First-principles data

ordered NbS0.5Se0.5Te [P3m1, trigonal] (P3m1 ordering, 4% unlike pairs) was studied in MACE-MPA-0 (machine-learned potential) (remark: doubtful: it includes the strain energy of another functional's geometry), where its relative energy vs. the P3m1 ordering with 8% heteroatomic pairs equals 3.527 meV per atom.